Computed values

compound & space group & case & theory & result \\
\hline
I1 Rh1 Te1 & C2/m & - & r2SCAN+rVV10 & density 7.09 g/cm³; energy above competing phases -12 meV/atom; cohesive energy 3.68 eV/atom \\
F5 Pt1 Rh1 & C2/c & face: (1 0 0) & r2SCAN, with faces that PET-OMat relaxed and DFT didn't & formation energy of a 5 nm particle, from slabs that a learned potential alone relaxed -1.431 eV per atom \\
Ag4 Te4 Ti1 & P-43m & - & r2SCAN+rVV10 & formation energy -0.27 eV/atom \\
Si-doped Al30Ga16B2N48 under −1.5% strain & - & - & r2SCAN (Freysoldt) & (+/−) depth -0.403 eV; optical ionisation energy 0.674 eV \\